Computed values

According to rev-vdW-DF2//r²SCAN+rVV10, RuCp2 adsorbed on hydroxylated monoclinic ZrO2(001), with 7.5 bridging OH per nm² (coverage 0.93 per nm², intact) (remark: not checked against measurements) has an adsorption energy (negative if bound) of -0.59 eV.
According to r²SCAN+rVV10, NMe3 adsorbed on Si(111), with one H on each top Si atom (coverage 0.87 per nm², intact) has a closest-contact distance between adsorbate H and surface H atoms not bonded to each other of 2.31 Å and a largest change in C-H bond length on adsorption of 0.014 Å.
At the HSE06 on r²SCAN geometries level, heavily oxygen-doped BP (F-43m, 1.3×10²¹ dopant atoms/cm³ on 3.12% of the phosphorus sites) (periodic array of neutral dopants, at the undoped r2SCAN lattice, site symmetry 3m, no spin-orbit coupling) (remark: not checked against measurements) shows an oxygen character of the conduction band edge of 1.6 % and an E_c(minority spin) − E_c(majority spin) of -0.123 eV.
According to r²SCAN, an O vacancy holding one H in amorphous In-W-Zn oxide (In:W:Zn = 3:1:2) (charge -1, with H bonded to In at 1.82 Å, In at 2.06 Å, and 2.84 Å from the nearest O) (remark: a learned potential made the glass; this method's wavenumbers just missed their lab check) has a frequency of the highest harmonic H mode of 1527 cm⁻¹ and a q_Bader(H) of -0.44 e.